- amorphous ternary oxide containing indium and gallium in a mole ratio of 1 to 5, O atom (of a hydroxyl; neighbours Ga at 1.87 Å (which has 4 O), Ga at 2.29 Å (5 O); H at 0.969 Å; 0.97 Å from the defect) at interstitial H (charge -1; as a hydroxyl; nearest metals Ga at 2.4 Å, Ga at 2.6 Å, Ga at 2.7 Å, Ga at 2.7 Å and Ga at 2.8 Å): HSE06 on r²SCAN geometries (remark: such values missed their lab check; a learned potential made the glass; metals trap two of the electrons, and in HSE06 such forms are almost never as stable as charge +1; the sign means little, as η is near 1) ¹⁷O quadrupole coupling constant (C_Q) 6.62 MHz, quadrupolar asymmetry 0.92